Calculated properties

GFN1-xTB (tight binding) predicts that Pt8Cu intermetallic [I4/mmm] has a cell volume per atom of 17 Å^3/atom.
HSE06 hybrid DFT predicts that Ge1 Sb1 [Pmna] (cell parameters taken from SnSb) (remark: doubtful) has a near-Fermi-level density of states (DOS, window half-width ≈ 0.4 eV) of 0.447 states/eV per atom.
HSE06 hybrid DFT predicts that MgZrCoRh intermetallic [P-42m] (cell parameters taken from MgZrRuRh) has a calculated band gap of 0.0 eV.
PBEsol+SOC gives ordered MnIn0.5Al0.5 [P4/mmm] (remark: doubtful: the cells may differ in a second way, such as a distortion that only some of them made, so their differences needn't come from the stated change) a net magnetization of 1.2 μ_B/atom.